DFT results

YLuO<sub>3</sub> in P2<sub>1</sub>/m, #11 was studied in PBEsol, where its mean distance from the Y site to its 6 nearest neighbours equals 2.306 Å.
Y2GeSiO7 in Cm was studied in PBE, where its mean distance from the Y site to its 6 nearest neighbours equals 2.286 Å.
Sc<sub>2</sub>InYN<sub>4</sub> in P2/m, #10 was studied in PBEsol, where its mean distance from the Y site to its 6 nearest neighbours equals 2.362 Å.
Sc<sub>4</sub>In<sub>3</sub>YN<sub>8</sub> in Pm, #6 was studied in r2SCAN, where its mean distance from the Y site to its 6 nearest neighbours equals 2.350 Å.
Within PBEsol, RbMg<sub>4</sub>YAs<sub>4</sub> in P2/m, #10 is found to have a mean distance from the Y site to its 6 nearest neighbours of 3.039 Å.
Within PBE, ScYN<sub>2</sub> in C2, #5 is found to have a mean distance from the Y site to its 6 nearest neighbours of 2.395 Å.
Sc<sub>2</sub>In<sub>3</sub>YN<sub>6</sub> in Cm, #8 was studied in PBE, where its mean distance from the Y site to its 6 nearest neighbours equals 2.353 Å.
Li<sub>2</sub>YBiS<sub>4</sub> in C2/m, #12 was studied in PBEsol, where its mean distance from the Y site to its 6 nearest neighbours equals 2.725 Å.
Within PBEsol, Sc5Y2N7 in C2/m is found to have a mean distance from the Y site to its 6 nearest neighbours of 2.352 Å.
TaYCl8 in P2, #3 was studied in PBE+D3(BJ), where its mean distance from the Y site to its 6 nearest neighbours equals 2.675 Å.
YInN2 in C2/m was studied in PBE, where its mean distance from the Y site to its 6 nearest neighbours equals 2.413 Å.